| Compound | Symmetry | System | Method | Result |
|---|---|---|---|---|
| Al0.733Ru0.267As | F-43m, no. 216 | random alloy | r2SCAN meta-GGA | alloy formation energy relative to the end members 134.1 meV/atom; Ω (regular solution model) 1.371 eV per shared site; net spin moment ms 0.01 Bohr magnetons per atom; density 4.53 g/cm³; V/V_Vegard − 1 1.0 % |
| Co(Sn0.25Zr0.75)2 | I4/mcm, no. 140 | random alloy | r2SCAN meta-GGA | alloy formation energy relative to the end members -136.8 meV/atom; Ω (regular solution model) -1.094 eV per shared site; density 7.74 g/cm³; V/V_Vegard − 1 -1.3 % |